First-principles data

formula	space group	theory	result
Bi4 Si1 Te7	#164	hybrid DFT (HSE06)	computed band gap Eg 0.92 eV
In1 O4 Os1	#14	vdW-DF-cx	total magnetic moment per atom 0.05 μB per atom
Be4 Se5 Te1 Zn2	#156	DFT (r2SCAN)	electron effective mass m* 0.24 m_0
O3 Si1 Zn1	#51	r2SCAN+rVV10	electron effective mass m* 0.40 m_0
Zr2Pd2InP	I-42d	PET-OMAD-S (machine-learned potential)	formation enthalpy -0.71 eV/atom
Hg2 Mg2 S1 Se3	#6	DFT (LDA)	volume per atom 25.2 Å3/atom
NiRu4	I4/mmm	DFT-PBEsol	volume per atom 12.9 Å3/atom
Co1 Nb1 Ru2	#25	hybrid DFT (HSE06)	density of states within about 0.2 eV of the Fermi energy 0.687 states/eV per atom